chromium titanium arsenide CrTiAs$_{2}$ in P$\bar{3}$m1, with the lattice vectors of CrHfAs$_{2}$
functional: r²SCAN
average DOS within approximately ±0.4 eV of the Fermi level: 0.610 states/eV per atom
ω$_{max}$(Γ) of the simulation cell: 273.3 cm^-1
largest single-site spin moment (m$_{max}$): 3.266 Bohr magnetons

potassium strontium thallium chloride KSrTlCl$_{6}$ in P312
functional: PBEsol
G$_{VRH}$: 4.90 GPa
Young's modulus (Voigt–Reuss–Hill average): 13.05 GPa
elastic tensor component C$_{11}$: 26.59 GPa
elastic tensor component C$_{12}$: 16.56 GPa
elastic tensor component C$_{13}$: 9.02 GPa